Computed values

F_O in a sheet of NiO2 (site fraction 1/24) was studied in AM05 (remark: doubtful: it includes the strain energy of another functional's geometry), where its ΔE_sub equals -0.6 eV.

Within DFT (PBEsol), a (11-20)-oriented surface of Ni2In-type NiFeGe (8.0 Å thick film) (remark: not the ground state) is found to have an E_surf of 1.6 J/m^2.

A (11-20)-oriented surface of AuYSi (#187) (6.4 Å thick film) was studied in SevenNet-0 (machine-learned potential), where its E_surf equals 1.1 J/m^2.

Within SevenNet-l3i5+D3(BJ) (machine-learned potential), CuCaSrSb (#119) is found to have a Debye characteristic temperature from elastic data of 177.2 K.

A neutral Ge interstitial in GeNb2SiSb2 (P-4m2) (24-atom cell, from the pure elements) was studied in AM05 (remark: doubtful: it includes the strain energy of another functional's geometry), where its E_f equals 4.6 eV.

Within r2SCAN meta-GGA, a (100)-oriented surface of FeSnMgF6 (#5) (7.9 Å thick film) is found to have an E_surf of 0.4 J/m^2.

Within PET-MAD-S 1.6 (machine-learned potential), Zn5AuPdY (#12) (remark: doubtful: the cell and its end members may not have kept one structure) is found to have an excess enthalpy over a mechanical mixture of Immm YAu2Zn5 and Immm YPd2Zn5 of 3.780 meV per atom.

A (010) slab of Fe2PVO7 (~8 Å slab cut parallel to the {11-20} planes of the hexagonal parent structure) was studied in r2SCAN meta-GGA, where its largest local spin magnetic moment μ_spin equals 3.641 μ_B.

Within HISS, a (100)-oriented surface of Ni3GeSe4 (#121) (10.7 Å thick film) is found to have a work function Φ of 5.2 eV.

Within PET-OMat-S (machine-learned potential), Zn substituting for Pd (site 3 of 3) in vysotskite (PdS) (P42/m) (1 in 16) is found to have a ΔE_sub of -0.1 eV.

Within PBEsol+D3(BJ), a (010) slab of AlGa2Mg3 (~7 Å thick ({001} of the parent tetragonal lattice)) is found to have a N(E) within ~0.2 eV of EF of 0.433 states/eV per atom.

A (001)-oriented surface of Sc5Y2N7 (#12) (14.3 Å thick film) was studied in DFT-LDA, where its calculated Eg equals 0.2 eV.

CoPtAl2 (P21) was studied in DFT (PBEsol), where its bulk modulus K equals 180 GPa.

A (100)-oriented surface of IrTi2Ge2 (#128) (12.8 Å thick film) was studied in HSE03, where its N(E) within ~0.2 eV of EF equals 0.435 states/eV per atom.

Within DFT (PBEsol), a (101)-oriented surface of CuRh2Mg3 (#123) (11.9 Å thick film) is found to have a work function Φ of 3.6 eV.

Ca_i× in SnPd2Ca (#194) (32-atom host supercell, chemical potentials taken from the elemental phases) was studied in DFT (PBEsol), where its E_f equals 0.2 eV.

H_i× in Ba2F2BrI (#99) (periodic cell with 24 atoms) was studied in r2SCAN meta-GGA, where its net spin magnetic moment per cell equals 1 μ_B.

A (001)-oriented surface of TaTiB3 (#63) (9.2 Å thick film) was studied in r2SCAN+SOC, where its work function Φ equals 4.3 eV.

Within HSE06 hybrid DFT, TaTi2ZrN4 (#10) is found to have a N(E) within ~0.4 eV of EF of 0.322 states/eV per atom.

Within r2SCAN meta-GGA, a (100)-oriented surface of AuScBa (#129) (14.5 Å thick film) is found to have an E_surf of 0.7 J/m^2.

An isolated sheet of Pt3S2Te4 was studied in r2SCAN meta-GGA, where its electron affinity equals 4.3 eV.

Ir_Te in α-TeO2 (12.5% Ir doping) was studied in DFT (PBEsol), where its net spin magnetic moment per cell equals 1 μ_B and its largest local spin magnetic moment μ_spin equals 0.466 μ_B.

Ag3CdHg2P3S12 (C2) was studied in HSE06 hybrid DFT, where its calculated Eg equals 2.6 eV.

Within DFT (PBEsol), RhNb8 (#139) is found to have a stiffness matrix element C33 of 296.4 GPa, a stiffness matrix element C44 of 47.45 GPa, a polycrystalline Poisson's ratio ν (Hill average) of 0.361, a longitudinal wave speed cL in a polycrystal of 5.516 km s⁻¹, an aggregate shear-wave velocity VS of 2.571 km s⁻¹ and a Debye characteristic temperature from elastic data of 335.1 K.

In4AlPAs4 (I-4m2) was studied in HISS, where its calculated minimum vertical band gap equals 1.311 eV.

Within HSE06 hybrid DFT, a (100)-oriented surface of AuCsSe3 (#15) (9.1 Å thick film) is found to have a calculated minimum vertical band gap of 2.193 eV.

A neutral Rh vacancy in TaNbMoRh (F-43m) (32-atom cell) was studied in DFT (PBEsol), where its N(E) within ~0.4 eV of EF equals 0.836 states/eV per atom.

A (110)-oriented surface of V2Sc (#139) (9.0 Å thick film) was studied in r2SCAN meta-GGA, where its N(E) within ~0.2 eV of EF equals 1.058 states/eV per atom.

Ba_i× in BaKSb (#157) (27-atom host supercell, chemical potentials taken from the elemental phases) was studied in DFT (PBEsol) (remark: doubtful), where its E_f equals 1.5 eV.

Within OFR2, PdAg5Sc2In4 (#107) (remark: doubtful: it includes the strain energy of another functional's geometry) is found to have an excess enthalpy over a mechanical mixture of P4/mmm In2ScPd3 and P4/mmm In2ScAg3 of -12.31 meV per atom.

Sc_Hf in Ga3Co4Hf (#123) (site fraction 1/4) was studied in r2SCAN meta-GGA, where its lattice parameter along the a axis equals 4.054 Å, its lattice constant c equals 6.006 Å, its ⟨d⟩ from the doped site to its 14 NNs equals 2.720 Å and its relative change in mean atomic volume equals -0.280 %.

Tl2TeCl4IBr (#79) was studied in ωB97X (remark: doubtful: it includes the strain energy of another functional's geometry), where its excess enthalpy over a mechanical mixture of I4/m Tl2TeCl4I2 and I4/m Tl2TeCl4Br2 equals 4.273 meV per atom.